Compound & Case & Functional & Remark & Result \\
\hline
a-Hf$_{33.33}$O$_{66.67}$ & substitutional Co on the Hf site, mean over sites & HSE06 hybrid DFT & this method missed its lab check; a learned potential made the glass; often inside a band & -2 → -3 charge transition level above the valence band top, atoms fixed in the relaxed structure of charge state -2 5.90 eV; vertical trap depth below the conduction band edge for q = -2 → -3 -0.32 eV \\
amorphous Si2N2O & C on N's site, mean over sites & HSE06 hybrid DFT & this method missed its lab check in oxides; a learned potential made the glass; only 2 of 6 sites gave a value & +1 → 0 charge transition level above the valence band top, atoms fixed in the relaxed structure of charge state +1 3.58 eV; vertical trap depth below the conduction band edge for q = +1 → 0 1.34 eV; 0 → +1 charge transition level above the valence band top, atoms fixed in the relaxed structure of charge state 0 0.20 eV; vertical trap depth below the conduction band edge for q = 0 → +1 4.46 eV \\
a-Si$_{42.86}$N$_{57.14}$ & substitutional Os on the Si site, mean over sites & HSE06 hybrid DFT & this method missed its lab check in oxides; a learned potential made the glass; often inside a band & -1 → -2 charge transition level above the valence band top, atoms fixed in the relaxed structure of charge state -1 4.06 eV; vertical trap depth below the conduction band edge for q = -1 → -2 0.15 eV \\